First-principles data

1. hydroxylated monoclinic HfO2(-111), with 2.3 terminal OH and 2.3 bridging OH per nm², reaction Fe(CO)5 → Fe(CO)4* + CO (neutral ligand's displacement), 1.31 nm² cell: r²SCAN+rVV10 d(Fe–O) at the TS (bond formed) 2.45 Å, TS bond length of the Fe–C bond that is cleaved 2.09 Å, νi(TS), lower bound 179 cm^-1